According to PBE, CsFeO₂ (space group Pnma, no. 62) has a mean atomic volume of 18.9 A^3/atom.

According to r2SCAN, rubidium hydroxide (RbOH) (space group P3₁, no. 144) has a mean atomic volume of 15.4 A^3/atom.